{"formula": "water-induced splitting of the B(OH)2-OSi(OH)3 cluster (borosilicate glass model) at its B-O linkage in aqueous medium", "case": "4 additional explicit water molecules, pure water, associative mechanism", "xc": "ωB97M-V/SMD//B3LYP-D4", "remark": "this method missed its lab check", "product complex (PC) electronic energy relative to infinitely separated reactants [kJ/mol]": -55.3}
{"formula": "wet-etch step in which HF in water breaks the Si-Ge bond of the SiGe cluster model Si(GeH3)(SiH3)(OH)-GeH3", "case": "plus 3 explicit H2O, etchant conc. 1 M, proceeding associatively", "xc": "ωB97M-V/SMD//B3LYP-D4", "remark": "this method missed its lab check", "product complex (PC) electronic energy relative to infinitely separated reactants [kJ/mol]": -119.5}
{"formula": "the aqueous cleavage of the B-O bond of B(OH)2-OSi(OH)3 (a cluster model of borosilicate glass) by acid hydrolysis with H3O⁺", "case": "4 further explicit waters, etchant at 1 mol/L, associative path", "xc": "ωB97M-V/SMD//B3LYP-D4", "remark": "this method missed its lab check; probably too high, as the hydronium must stay beside the bond", "product complex (PC) electronic energy relative to infinitely separated reactants [kJ/mol]": -42.4}